{"compound": "Ni(NO₃)₂·6H₂O", "space_group": "#2", "method": "r2SCAN+U+rVV10", "calculated minimum vertical gap between the valence and conduction bands [eV]": 3.63}
{"compound": "Li3 Pa1 Se6 Sn2", "space_group": "#12", "method": "r²SCAN", "calculated minimum vertical gap between the valence and conduction bands [eV]": 0.90, "calculated SOC-corrected band gap [eV]": 0.71}
{"compound": "Ba2 F8 In1", "space_group": "#2", "method": "HSE", "calculated minimum vertical gap between the valence and conduction bands [eV]": 3.63}
{"compound": "Cl3 F1 Fe2", "space_group": "#12", "method": "HSE", "calculated minimum vertical gap between the valence and conduction bands [eV]": 3.70}
{"compound": "Ce1 Na2 Sr1 Te4", "space_group": "#10", "method": "HSE", "calculated minimum vertical gap between the valence and conduction bands [eV]": 1.38, "calculated SOC-corrected band gap [eV]": 0.80, "calculated E_g^dir (with SOC) [eV]": 1.12}
{"compound": "Cl5 Cs1 Mg1 Tl2", "space_group": "#71", "method": "HSE", "calculated minimum vertical gap between the valence and conduction bands [eV]": 4.69, "calculated SOC-corrected band gap [eV]": 4.43, "calculated E_g^dir (with SOC) [eV]": 4.43}
{"compound": "F6 K2 Se1", "space_group": "#164", "method": "HSE", "calculated minimum vertical gap between the valence and conduction bands [eV]": 5.73, "calculated SOC-corrected band gap [eV]": 5.22}
{"compound": "ordered Rb₀.₅K₀.₅AuS", "space_group": "#38", "method": "HSE", "calculated minimum vertical gap between the valence and conduction bands [eV]": 3.18, "calculated SOC-corrected band gap [eV]": 2.76, "calculated E_g^dir (with SOC) [eV]": 3.03}
{"compound": "Co1 F5 Mg1", "space_group": "#15", "method": "HSE", "calculated minimum vertical gap between the valence and conduction bands [eV]": 4.23}
{"compound": "BaCa2BiAs", "space_group": "P4mm", "method": "HSE", "calculated minimum vertical gap between the valence and conduction bands [eV]": 1.90, "calculated SOC-corrected band gap [eV]": 1.40, "calculated E_g^dir (with SOC) [eV]": 1.46}
{"compound": "C2H2O4", "space_group": "Pbca", "method": "HSE", "calculated minimum vertical gap between the valence and conduction bands [eV]": 4.96, "calculated SOC-corrected band gap [eV]": 4.96}
{"compound": "Gd1 Li1 Pb1 Se3", "space_group": "#12", "method": "HSE", "calculated minimum vertical gap between the valence and conduction bands [eV]": 2.03, "calculated SOC-corrected band gap [eV]": 1.81}
{"compound": "Cu2MnBr4", "space_group": "I-42m", "method": "HSE", "calculated minimum vertical gap between the valence and conduction bands [eV]": 2.88}
{"compound": "SrLa2Cr2O7", "space_group": "I4/mmm", "method": "HSE", "calculated minimum vertical gap between the valence and conduction bands [eV]": 3.45}
{"compound": "Np1 O3 Ra1", "space_group": "#74", "method": "HSE", "calculated minimum vertical gap between the valence and conduction bands [eV]": 3.76}
{"compound": "Fe1 K3 S3", "space_group": "#14", "method": "r2SCAN+rVV10", "calculated minimum vertical gap between the valence and conduction bands [eV]": 1.71}
{"compound": "Br1 Cl6 Os1 Rb2", "space_group": "#2", "method": "HSE", "calculated minimum vertical gap between the valence and conduction bands [eV]": 0.89}
{"compound": "Al1 Cr1 O6 W1", "space_group": "#163", "method": "HSE", "calculated minimum vertical gap between the valence and conduction bands [eV]": 3.56, "calculated SOC-corrected band gap [eV]": 3.41}
{"compound": "RaTcO3", "space_group": "P63/mmc", "method": "HSE", "calculated minimum vertical gap between the valence and conduction bands [eV]": 3.16}
{"compound": "MnW3(PO4)6", "space_group": "R3", "method": "HSE", "calculated minimum vertical gap between the valence and conduction bands [eV]": 1.32}
{"compound": "Be2 F8 Mo1 Tl1", "space_group": "#148", "method": "r2SCAN+U", "calculated minimum vertical gap between the valence and conduction bands [eV]": 4.87, "calculated SOC-corrected band gap [eV]": 4.63}
{"compound": "Ba6Ru3O14", "space_group": "P3", "method": "HSE", "calculated minimum vertical gap between the valence and conduction bands [eV]": 0.43}
{"compound": "Ag1 Cu1 Sb2 Sr2", "space_group": "#187", "method": "HSE", "calculated minimum vertical gap between the valence and conduction bands [eV]": 1.10, "calculated SOC-corrected band gap [eV]": 0.22, "calculated E_g^dir (with SOC) [eV]": 0.91}
{"compound": "C16H14Cl2N4OZn", "space_group": "P-1", "method": "r2SCAN+rVV10", "calculated minimum vertical gap between the valence and conduction bands [eV]": 3.64}